Calculated properties

[rev-vdW-DF2] CCHCHC adsorbed on O-precovered Ir(111) with 3.9 O atoms per nm², 1.03 nm² surface supercell: nearest-neighbour C_ads–Ir_surf distance = 2.00 Å, longest C-C bond length in the adsorbate = 1.48 Å, length of the C–H bond in the adsorbed state = 1.09 Å